Task: estimate the HSE06 ΔSCF on r2SCAN+rVV10 geometries result for a Hf atom (in Cl2Hf; bonded to 2 Cl, and to 4 N of the surface) of the adsorbed product of the step N-H* + N-HfCl3* → (N)2HfCl2* + HCl (earlier: HfCl4 binds at N-H and loses Cl as HCl) on β-Si3N4(0001) with 6.0 NH2 and 6.0 NH per nm² (coverage 0.67 per nm²) (remark: not checked against measurements; the product may have lower forms; less sure for a transition metal in a compound).
Answer: core-level Hf 4f7/2 binding-energy shift (relative to Hf bonded to 4 Cl in gaseous HfCl4) -4.20 eV

Task: estimate the ωB97M-V//r2SCAN+rVV10 result for the ligand transfer F* + Al(CH3)3 → CH3* + AlF(CH3)2, which hands CH3 to the added Zr atom (originally bonded to 6 F) on β-ZrF₄(100) plus one ZrF₄ formula unit (periodic surface cell, 1.54 nm² in area) (remark: r2SCAN+rVV10 missed its lab check on barriers; a lower path may exist).
Answer: activation barrier (from the adsorbed state) 0.54 eV, transition-state energy (relative to the separated reactants) -0.72 eV and reverse barrier (from the adsorbed products) 0.86 eV

Q: What does rev-vdW-DF2//r2SCAN+rVV10 give for the etch step *OH + *OH → *O + H2O(g) (H2O forming from OH and a neighbouring OH; once the site has reacted with 2 HBr) on pristine α-Al₂O₃(0001) (simulation box with 1.37 nm² in-plane area) (remark: not checked against measurements; the initial surface may have a lower form; the product is barely a minimum)?
A: The reaction energy (to the adsorbed products, before desorption) is 1.37 eV.

Q: What does r2SCAN+rVV10//rev-vdW-DF2 give for the reaction Ru(EtCp)(dmpd)* → Ru(cyclo[C(CHCH3)CHCHCHCH])(dmpd)* + H* on Ru(10-11) (dmpd: 2,4-dimethylpentadienyl) (remark: this method puts whole depositions too far uphill; close to its periodic image, so may depend on the cell's size)?
A: The reaction energy (each species adsorbed separately) is -3.33 eV.

Task: estimate the BEEF-vdW on rev-vdW-DF2 geometries result for an ordered monolayer of the thiol C4H10S (R-SH → RS* + ½ H2, R = butyl) on (0001) face of bare cobalt (remark: this kind of calculation missed its lab check).
Answer: packing density with the lowest energy per molecule (out of 3.81, 4.76 and 5.44) 5.44 molecules/nm²

Task: estimate the r2SCAN+SOC result for beta1-Mg₃In (structure optimized with r2SCAN).
Answer: product ρλ of resistivity and mean free path (constant mean free path, along a) 13.2 ×10⁻¹⁶ Ω m², product ρλ of resistivity and mean free path (constant mean free path, along c) 12.9 ×10⁻¹⁶ Ω m² and product ρλ of resistivity and mean free path (constant mean free path, from the conductivity's mean over directions) 13.1 ×10⁻¹⁶ Ω m²

Task: estimate the r²SCAN result for the perfect 60° dislocation in CdTe (F-43m) (Burgers vector 1/2⟨110⟩, line along ⟨110⟩, glide plane (111), lowest core structure found, dipole array with cores 22 Å apart) (remark: not checked against measurements; a split core, whose energy depends on the cell; depends a little on where the elastic correction puts the line).
Answer: core energy (core radius b, mean of the Cd and Te cores) 0.240 eV/Å

Task: estimate the r2SCAN+rVV10 result for the reaction O-H* + TaCl5 → O-TaCl4* + HCl on non-crystalline SiO₂ with 4.1 surface OH groups per square nanometer (1.45 nm² of surface per supercell) (remark: not checked against measurements; one patch of a glass that a learned potential made; the slab has a lower form).
Answer: reaction energy (from the separated reactants to the adsorbed products) -1.14 eV, reaction energy (from the separated reactants to the separated products) -0.92 eV and desorption energy of the gaseous product 0.22 eV

Task: estimate the r2SCAN+rVV10 result for the reaction N2H4 → NHNH2* + H* (dissociative adsorption) on clean (111) surface of Ir (slab model with a 1.02 nm² lateral cell).
Answer: H-N distance at the transition state (a bond that the reaction breaks) 1.47 Å and lower bound on the transition state's imaginary frequency 1066 cm-1

Task: estimate the DFT-LDA result for tetragonal (P42/nmc) ZrO₂ doped with V on 12.5% of the cation sites and charge-compensating vacancies on 3.12% of the cation sites (zero external stress, random alloy modelled by one Zr₂₇V₄O₆₄ SQS) (remark: the same calculation in r2SCAN+rVV10 missed its lab check; the tetragonal cell is distorted, and is tetragonal only on average).
Answer: mean static permittivity (at fixed strain) 30.5, lowest principal static permittivity (at fixed strain) 21.7, middle principal static permittivity (at fixed strain) 32.3 and highest principal static permittivity (at fixed strain) 37.5

Q: What does LAK on r2SCAN geometries give for In₂O₃ (cubic, Ia-3) with 6.25% Si occupancy of the In sublattice (1.9×10²¹ cm⁻³) (periodically repeated neutral dopants, site with 6 O neighbors and point symmetry -3, r2SCAN lattice constants of the pristine host, no SOC) (remark: not checked against measurements; another form is close in energy, and other methods may prefer it)?
A: The shift on doping of the lowest level into which the valence band edge splits is -0.272 eV, the spectral weight of the lowest level into which the valence band edge splits is 12 %, the shift on doping of the second-lowest level into which the valence band edge splits is -0.082 eV, the spectral weight of the second-lowest level into which the valence band edge splits is 14 %, the shift on doping of the third-lowest level into which the valence band edge splits is 0.068 eV and the spectral weight of the third-lowest level into which the valence band edge splits is 33 %.

Q: What does rev-vdW-DF2 give for cleavage of bromine from surface-bound MoOBr₄, with MoOBr₃ and Br both staying adsorbed, on Mo₃Si(110) terminated by silicon (remark: this method missed its lab check)?
A: The activation barrier from the adsorbed reactant is 0.12 eV and the energy of the transition state relative to the gas-phase reactant is -3.68 eV.

Task: estimate the scalar-relativistic PBE0 result for an isolated neutral Be–Nb atom pair (lowest-energy state found, with respect to the isolated atoms) (remark: not checked against measurements).
Answer: interaction energy (0.35 Å apart) 1007.9 eV, interaction energy (0.4 Å apart) 714.9 eV, interaction energy (0.45 Å apart) 517.6 eV, interaction energy (0.5 Å apart) 383.0 eV, interaction energy (0.6 Å apart) 222.6 eV and interaction energy (0.7 Å apart) 136.4 eV

Task: estimate the r2SCAN+rVV10 result for the reaction AlMe2(OiPr) → C5H12AlO* + H* (by C-H scission, on the surface's metal atoms; AlMe2(OiPr) = isopropoxodimethylaluminium) on bare TiN(100) surface (1.16 nm² of surface per supercell).
Answer: C-H distance at the transition state (a bond that the reaction breaks) 1.80 Å, lower bound on the transition state's imaginary frequency 891 cm-1 and zero-point correction to the transition-state energy (relative to the separated reactants) -0.11 eV

Task: estimate the HSE06 (relaxed in HSE06) result for the N-for-O substitution in amorphous Ga-Zn oxide with 1 Ga to every 2 Zn (O site originally coordinated by Ga (1.87 Å) and three Zn (1.99, 2.20, 2.21 Å), EF at the CBM, referenced to ½N₂ and ½O₂) (remark: a learned potential made the glass; not checked against measurements, and a related check on crystals missed; one site in one model).
Answer: formation energy (charge +1) 6.04 eV, formation energy (charge 0) 4.22 eV and formation energy (charge -1) 3.10 eV

Q: What does r2SCAN+rVV10//rev-vdW-DF2 give for CH₃CCHC(CH₃)O on Al-terminated θ-CuAl₂(001) (remark: the same calculation in rev-vdW-DF2 missed its lab check)?
A: The formation energy (against CH4(g), H2O(g) and H2(g)) is 3.95 eV.

Task: estimate the r²SCAN result for an In atom (with a share of the trapped electrons; neighbours O at 2.09, 2.23, 2.31 and 2.42 Å; nearest metal Zn at 2.79 Å; 1.69 Å from the defect) at an O vacancy holding one H (charge -1; as H on metal; the missing O was bonded to 2 In and 1 Zn; nearest metals Zn at 1.7 Å, In at 1.7 Å, In at 2.3 Å, Zn at 3.2 Å and In at 3.3 Å) in low-density amorphous InGaZnO₄ (5.53 g/cm³) (remark: not checked against measurements; a learned potential made the glass; metals trap two of the electrons, and in HSE06 such forms are almost never as stable as charge +1; without the cell's charged background, about 0.2 eV higher per unit of positive charge; with the core hole its sign may differ).
Answer: initial-state In 1s binding-energy shift (relative to its element's mean in the defect-free film) 0.07 eV and initial-state In 1s binding-energy shift (relative to the same atom without the defect) 0.03 eV

Q: What does HSE06 on r2SCAN geometries give for the intrinsic stacking fault (ISF) on (111) in cubic zinc sulphide (F-43m) (εzz = +3% (z ∥ plane normal), enthalpy at the corresponding fixed σzz, repeat distance 45 Å) (remark: not checked against measurements; a shift away from the gap comes only from the repetition)?
A: The theoretical band gap narrowing is -0.003 eV, the valence band edge relative to the perfect crystal's is 0.004 eV and the conduction band edge relative to the perfect crystal's is 0.008 eV.

Task: estimate the PBE0-D3(BJ) result for gaseous MoCl5(NHtBu).
Answer: dipole moment 5.50 D, HOMO energy -8.15 eV, theoretical HOMO-LUMO gap 3.11 eV, zero-point energy 381.2 kJ/mol, standard entropy at 298 K 537 J/(mol K) and harmonic wavenumber of the strongest infrared band 385 cm-1

Task: estimate the r2SCAN+rVV10 result for the reaction [C4H9O3P]H* + Hf(NMe2)4 → [C4H9O3P]Hf(NMe2)3* + HNMe2 (Hf(NMe2)4 = tetrakis(dimethylamido)hafnium) at a full inhibitor layer of butylphosphonic acid (bound by BuPO3H2 + OH* → PC4H10O3* + H2O; 3.3 per nm²), less one molecule per cell, on non-crystalline HfO₂ with 6.7 surface OH groups per square nanometer (1.19 nm² of surface per supercell) (remark: not checked against measurements; one patch of a glass that a learned potential made).
Answer: reaction energy (from the separated reactants to the adsorbed products) -2.03 eV and reaction energy (from the separated reactants to the separated products) -1.02 eV

Task: estimate the HSE result for a manganese atom occupying a gallium lattice site (Mn_Ga) in monoclinic gallium(III) oxide (charge 0, spin 2, on the Ga site with 6 O at a mean 2.00 Å, about C1 symmetry, nucleus: Ga with 6 O at 1.94 to 2.07 Å, 3.06 Å from the atom with the most spin, mean of 2 alike) (remark: the isotropic part lacks core polarization).
Answer: principal ⁶⁹Ga hyperfine value (smallest in size) 8.47 MHz, principal ⁶⁹Ga hyperfine value (middle in size) 8.59 MHz and principal ⁶⁹Ga hyperfine value (largest in size) 10.9 MHz

Task: estimate the r2SCAN+rVV10 result for the reaction HfI4 → HfI3* + I* at a full inhibitor layer of butanethiol (bound by BuSH → C4H9* + S* + ½ H2; 2.7 per nm²), less one molecule per cell, on bare W(110) (1.48 nm² cell) (remark: not checked against measurements; from a constrained structure, not a true saddle; the inhibitors move aside, over an unknown barrier).
Answer: transition-state energy (relative to the separated reactants) -3.47 eV, activation barrier (from the adsorbed state) 0.10 eV and shift of the transition-state energy by the inhibitor (inhibited less uninhibited surface, each at its best site) 1.73 eV

Task: estimate the DD-PBE0 result for V_O in a-In₂O₃ (180-atom supercell, sample 1) (remark: a learned potential made the glass; not checked against measurements).
Answer: transition level below conduction band (+2/0, between each charge's most stable site) -0.38 eV

Task: estimate the HSE06 on r2SCAN+rVV10 geometries result for zinc blende AlN with In on 16.7% of the cation sites (stress-free, one quasi-random Al40In8N48 cell) (remark: not checked against measurements).
Answer: energy relative to the wurtzite phase 37.8 meV per formula unit

Q: What does rev-vdW-DF2//r2SCAN+rVV10 give for the reaction Ta(NMe2)5 → TaC8H24N4* + C2H6N* (Ta(NMe2)5 = pentakis(dimethylamido)tantalum) on bare molybdenum(110) (1.12 nm² of surface per supercell) (remark: not checked against measurements)?
A: The reaction energy (from the separated reactants to the adsorbed products, with the surface annealed) is -3.12 eV.

Q: What does r²SCAN give for Hf₀.₅Zr₀.₅O₂:Lu (Pca2₁, 6.25% cation-site substitution, 1.56% of O sites vacant for charge balance) ((111) film, -2% biaxial strain, one Hf₁₅Zr₁₅Lu₂O₆₃ SQS) (remark: not checked against measurements)?
A: The mean static permittivity (at fixed strain) is 22.2, the static permittivity normal to the film (at fixed strain) is 23.0, the mean optical permittivity is 4.81, the static permittivity along the long axis a (at fixed strain) is 19.2, the static permittivity along b (at fixed strain) is 23.3 and the static permittivity along the polar axis c (at fixed strain) is 24.2.

Task: estimate the r²SCAN result for P42/nmc-phase ZrO₂ whose cation sites are 3.12% Nb and whose anion sites are 1.56% N (zero external stress, random alloy modelled by one Zr₃₁NbO₆₃N SQS) (remark: the same calculation in r2SCAN+rVV10 missed its lab check).
Answer: mean static permittivity (at fixed strain) 56.8, lowest principal static permittivity (at fixed strain) 18.3, middle principal static permittivity (at fixed strain) 74.4 and highest principal static permittivity (at fixed strain) 77.7

Q: What does r2SCAN+rVV10 give for the reaction Cl* + H* → HCl(g) (recombinative desorption) at the two atoms of one dimer (Ge-Cl and Ge-H) on otherwise hydrogen-covered Si₀.₅Ge₀.₅(001)-(2×1) surface, epitaxially strained to the Si lattice parameter (−2.0%) (slab model with a 2.36 nm² lateral cell) (remark: this method missed its lab check on barriers; one random arrangement of the alloy)?
A: The activation barrier is 1.82 eV, the reverse barrier (from the adsorbed products) is 0.01 eV and the overall barrier (largest rise from any state to a later one, desorption included) is 2.11 eV.

Q: What does DFT-LDA give for polar orthorhombic (Pca21) Hf0.5Zr0.5O2 with Ta on 6.25% of the cation sites and N on 3.12% of the anion sites (stress-free, one quasi-random Hf15Zr15Ta2O62N2 cell, uniform polarization reversal through the tetragonal structure) (remark: the same calculation in r2SCAN+rVV10 missed its lab check; real films switch at far lower fields)?
A: The intrinsic coercive field from the path's steepest slope (forward) is 14.2 MV/cm and the intrinsic coercive field from the path's steepest slope (backward) is 14.9 MV/cm.

Task: estimate the ωB97X-D3(BJ) result for gaseous HfCl2(NEtMe)⁺ (singlet, rearranged, cation of: dichloro(ethylmethylamido)hafnium).
Answer: shortest Hf-Cl distance 2.297 Å and Hf-N distance 1.935 Å

Task: estimate the PW6B95-D3(BJ)//ωB97X-D3(BJ) result for the gas-phase ligand exchange Al(C2H5)3 + Si2H6 → AlH(C2H5)2 + CH3CH2SiH2SiH3 (remark: not checked against measurements).
Answer: activation enthalpy at 298 K (from separated reactants, singlet path) 65.7 kJ/mol

Task: estimate the scalar-relativistic LDA result for an isolated neutral Cd–Bi atom pair (lowest-energy state found, with respect to the isolated atoms) (remark: not checked against measurements; lacks spin-orbit coupling, which matters here).
Answer: interaction energy (2 Å apart) 3.779 eV, interaction energy (2.2 Å apart) 1.006 eV, interaction energy (2.4 Å apart) -0.073 eV, interaction energy (2.6 Å apart) -0.364 eV and interaction energy (2.8 Å apart) -0.525 eV